Computed values

DFT (LDA) run on HfTa2C2Si in P3m1, shear strain of +1.5% between the [0001] and [1-100] directions finished: density of states within about 0.2 eV of the Fermi level = 0.418 states/eV per atom
DFT-PBEsol run on Ru2AsS in Pmm2 finished: density of states within about 0.2 eV of the Fermi level = 0.550 states/eV per atom, mean Fermi velocity = 3.481 10⁵ m/s
DFT (LDA) run on Cs2AgMnF6 in Fm-3m finished: density of states within about 0.2 eV of the Fermi level = 0.228 states/eV per atom, spin polarisation near the Fermi level = 100 %, largest spin moment on one atom = 3.916 μB
DFT-PBE run on Fe3Ag3Ga2 in Pmmm, shear strain of +2.25% between the [010] and [001] directions finished: density of states within about 0.2 eV of the Fermi level = 0.727 states/eV per atom, spin polarisation near the Fermi level = -44.32 %, largest spin moment on one atom = 2.597 μB, energy relative to the unstrained cell = 1.376 meV/atom, shear stress = 1.342 GPa
DFT-PBE run on SrSnPb2 in P4/mmm, pressurized to 0.5 GPa (remark: doubtful) finished: density of states within about 0.2 eV of the Fermi level = 0.421 states/eV per atom, mean Fermi velocity = 4.712 10⁵ m/s
DFT-r2SCAN run on hexagonal Ni2In in P63/mmc, at 3 GPa (remark: doubtful: the average over energy may be far from the value at the Fermi level itself, and can even change the other way) finished: density of states within about 0.2 eV of the Fermi level = 0.637 states/eV per atom
DFT-PBE run on CsCl-type GdCd, same cell size and shape as CaCd (remark: doubtful) finished: density of states within about 0.2 eV of the Fermi level = 1.163 states/eV per atom, spin polarisation near the Fermi level = 4.18 %
PBE+D3 run on Ga3AlN2As2 in Cmm2, +1% biaxial strain in the (001) plane finished: density of states within about 0.2 eV of the Fermi level = 0.118 states/eV per atom, energy relative to the unstrained cell = 1.117 meV/atom, mean in-plane stress, positive in tension = 1.288 GPa
DFT-PBE run on PbGeS2Se2, sheet finished: density of states within about 0.2 eV of the Fermi level = 0.241 states/eV per atom
LAK run on Pb2ZrNbO6 in P4/mmm, under uniaxial strain of +3% in the [110] direction, other dimensions fixed finished: density of states within about 0.2 eV of the Fermi level = 0.352 states/eV per atom
DFT (LDA) run on AuAlTeSe in P4/nmm, -1.5% biaxial strain in the (001) plane, other dimensions held finished: density of states within about 0.2 eV of the Fermi level = 0.235 states/eV per atom
DFT-PBE run on TiNbCu4 in F-43m, +3% biaxial strain in (001), no Poisson relaxation finished: density of states within about 0.2 eV of the Fermi level = 1.783 states/eV per atom